First-principles data

Calculations on vanadium replacing Ga in monoclinic Ga<sub>2</sub>O<sub>3</sub> (on the Ga site with 4 O neighbours at a mean 1.84 Å, net spin 0 μB at charge +2 and 1 μB at charge +1, in a metastable form at charge +1) with DD-r2SCAN (remark: the host also self-traps holes; such barriers missed their lab check, and real ones can be far lower) yield a classical hole capture barrier at charge +1 from the configuration coordinate diagram of 0.20 eV and a Marcus activation energy for hole capture by the defect in charge state +1 of 0.17 eV.
Calculations on Ba replacing Hf complexed with an O vacancy (Ba<sub>Hf</sub>–V<sub>O</sub>) in monoclinic HfO<sub>2</sub> [No. 14] (on the O site with 3 Hf neighbours at a mean 2.08 Å, net spin 0 μB at charge +2 and 1 μB at charge +1) with DD-r2SCAN (remark: one charge is never the lowest (negative U); one vibration describes it poorly; the carrier changes its orbital on the way; the host also self-traps holes; such barriers missed their lab check, and real ones can be far lower) yield a classical hole capture barrier at charge +1 from the configuration coordinate diagram of 0.42 eV.
Calculations on F replacing O complexed with Hf replacing Si (F<sub>O</sub>–Hf<sub>Si</sub>) in alpha-quartz SiO<sub>2</sub> (net spin 1 μB at charge 0 and 0 μB at charge -1, in a metastable form at charge -1) with hybrid DFT (HSE06) (remark: it has rearranged away from the named sites; one charge is never the lowest (negative U); one vibration describes it poorly; such barriers missed their lab check, and real ones can be far lower) yield a height of the crossing point above the initial-state minimum in the configuration coordinate diagram, electron capture at q = 0 of 0.20 eV, a Marcus-theory energy barrier to electron capture, initial charge 0 of 0.20 eV, a classical hole capture barrier at charge -1 from the configuration coordinate diagram of 1.99 eV and a Marcus activation energy for hole capture by the defect in charge state -1 of 0.93 eV.
With HISS, we obtain for Be replacing Si complexed with Mg replacing Si (Be<sub>Si</sub>–Mg<sub>Si</sub>) in 4H-SiC (on the hexagonal site of Si and the hexagonal site of Si, net spin 1 μB at charge -1 and 0 μB at charge -2, in a metastable form at charge -2) (remark: the spin is unsure; from an extrapolated curve; such barriers missed their lab check, and real ones can be far lower) a height of the crossing point above the initial-state minimum in the configuration coordinate diagram, electron capture at q = -1 of 1.53 eV and a classical hole capture barrier at charge -2 from the configuration coordinate diagram of 0.62 eV.
Calculations on Be replacing Ga complexed with F replacing N (Be<sub>Ga</sub>–F<sub>N</sub>) in GaN (net spin 1 μB at charge 0 and 0 μB at charge -1) with DD-r2SCAN (remark: one charge is never the lowest (negative U); such barriers missed their lab check, and real ones can be far lower) yield a height of the crossing point above the initial-state minimum in the configuration coordinate diagram, electron capture at q = 0 of 0.03 eV, a Marcus-theory energy barrier to electron capture, initial charge 0 of 0.03 eV and a Marcus activation energy for hole capture by the defect in charge state -1 of 0.77 eV.